Computed values

Ga₃PdPt₄La₂ [C222, No. 21], Pb-on-Ga substitution (PbGa) (8-fold site), 1 in 9 | HSE12 | density of states within about 0.4 eV of the Fermi level: 0.332 states/eV per atom
BiSc₄Se₃ [Fmmm, No. 69] | PBEsol | density of states within about 0.4 eV of the Fermi level: 0.566 states/eV per atom
RuUB₄ [Cmmm, No. 65], neutral vacant B site (VB) (site 3 of 3), 24-atom cell | PBEsol | density of states within about 0.4 eV of the Fermi level: 0.930 states/eV per atom
Ga₄AgBa₂Ge₃ [P-4m2, No. 115], neutral vacant Ba site (VBa), 30-atom cell | r2SCAN+D3(BJ)-ATM | density of states within about 0.4 eV of the Fermi level: 0.321 states/eV per atom
ScMnPt2 [P4/mmm], Mo substituting for Mn, 1 in 8 | MS-B86bl | density of states within about 0.4 eV of the Fermi level: 0.486 states/eV per atom | spin polarisation near the Fermi level: -32.15 % | largest spin moment on one atom: 4.004 μB
ytterbium dialuminide (YbAl₂) [Fd-3m, No. 227], Si-on-Al substitution (SiAl), 1 in 16 | HSE06 (remark: doubtful) | density of states within about 0.4 eV of the Fermi level: 0.424 states/eV per atom
Ag₃Ti₄ [I4/mmm, No. 139], Hf-on-Ti substitution (HfTi) (site 1 of 2), 1 in 20 | MS0 | density of states within about 0.4 eV of the Fermi level: 0.585 states/eV per atom
Ga₄ZnCu₃Ca₂ [P-4m2, No. 115], Ge-on-Ga substitution (GeGa) (site 3 of 3), 1 in 16 | HSE06 (remark: doubtful: the cells may differ in a second way, such as a distortion that only some of them made, so their differences needn't come from the stated change) | density of states within about 0.4 eV of the Fermi level: 0.324 states/eV per atom